Formula & Space group & Functional & Formation energy per atom [eV atom⁻¹] \\
\hline
KGaSnS4 & I-4 & HSE06 & -0.8 \\